According to PBEsol ΔSCF on r2SCAN+rVV10 geometries, a surface Ir atom (bonded to 2 H and 9 Ir; level with the adsorbate-free surface's top heavy atom) beside reacted trisilylamine (split into H3NSi3 (on Ir) and 6 × H (on Ir)) on bare (111)-oriented iridium surface (at a coverage of 0.98/nm²) (remark: its lab check passed, but had no case like this; other products may be lower) has a binding energy of the Ir 4f7/2 photoemission line (zero at the Fermi level, calibrated using one measured line) of 60.35 eV and an Ir 4f7/2 CLS relative to the substrate component of -0.45 eV.